tetragonal Zn<sub>2</sub>NbMg (P4/mmm, No. 123) was studied in DFT-LDA (remark: doubtful: it includes the strain energy of another functional's geometry), where its enthalpy of formation equals -0.06 eV per atom.
Within DFT (r2SCAN), ScTi3AsP (Amm2) is found to have an enthalpy of formation of -1.09 eV per atom.
rhombohedral SnNiSb (R-3m, No. 166) was studied in hybrid DFT (HSE06), where its enthalpy of formation equals -0.12 eV per atom.
Within hybrid DFT (HSE06), hexagonal Zr<sub>2</sub>Hf (P6/mmm, No. 191) (remark: doubtful: it includes the strain energy of another functional's geometry) is found to have an enthalpy of formation of -0.03 eV per atom.
Within N12, tetragonal Ti<sub>6</sub>CON (P4<sub>2</sub>nm, No. 102) is found to have an enthalpy of formation of -1.31 eV per atom.
Within SevenNet-l3i5+D3(BJ) (machine-learned potential), monoclinic ordered Sn<sub>0.6</sub>Ge<sub>0.4</sub>SSe (Cm, No. 8) is found to have an enthalpy of formation of -0.36 eV per atom.
Within DFT (r2SCAN), monoclinic ordered In<sub>0.25</sub>Ga<sub>0.25</sub>Al<sub>0.5</sub>P<sub>0.5</sub>Sb<sub>0.5</sub> (Cm, No. 8) is found to have an enthalpy of formation of -0.31 eV per atom.
monoclinic Sn<sub>2</sub>Ti<sub>2</sub>TaSe<sub>10</sub> (C2/m, No. 12) was studied in HSE06+D3(BJ) (remark: doubtful: it includes the strain energy of another functional's geometry), where its enthalpy of formation equals -0.80 eV per atom.
A nanosheet of triclinic Bi<sub>3</sub>Sb<sub>3</sub>S<sub>2</sub>Te<sub>7</sub> (P1, No. 1) (1-layer) was studied in rVV10, where its enthalpy of formation equals -0.12 eV per atom.
hexagonal NaRb<sub>2</sub>As (P6<sub>3</sub>/mmc, No. 194) was studied in r²SCAN+D3(BJ) (remark: doubtful: it includes the strain energy of another functional's geometry), where its enthalpy of formation equals -0.49 eV per atom.
rhombohedral ZnAgCr<sub>4</sub>Te<sub>2</sub>Se<sub>6</sub> (R3m, No. 160) was studied in r²SCAN+rVV10 (remark: doubtful: it includes the strain energy of another functional's geometry), where its enthalpy of formation equals -0.65 eV per atom.
hexagonal AgZr<sub>2</sub>Sc<sub>6</sub> (P-62m, No. 189) was studied in hybrid DFT (HSE06) (remark: doubtful: it includes the strain energy of another functional's geometry), where its enthalpy of formation equals -0.06 eV per atom.
Ti2SnN (P63/mmc) was studied in DFT (r2SCAN), where its enthalpy of formation equals -1.17 eV per atom.
Within DFT (PBEsol), tetragonal Pt<sub>3</sub>Sc<sub>2</sub>Ca (P4/mmm, No. 123) is found to have an enthalpy of formation of -1.11 eV per atom.
Nb2WS6 (C2/m) was studied in rVV10, where its enthalpy of formation equals -0.99 eV per atom.
Within DFT (PBEsol), tetragonal ordered TiIn<sub>0.5</sub>Ga<sub>0.5</sub> (P4/mmm, No. 123) is found to have an enthalpy of formation of -0.38 eV per atom.